Computed values

Within HSE06 on r2SCAN geometries, an O atom (bonded to 2 In, 1 Ga and 1 Zn at 1.89 to 2.37 Å) in amorphous InGaZnO4 (a-InGaZnO4) (sample 7, generated by quenching, no defect introduced) (remark: such values missed their lab check; a learned potential made the glass) is found to have a ¹⁷O NMR quadrupolar coupling parameter C_Q of -2.68 MHz.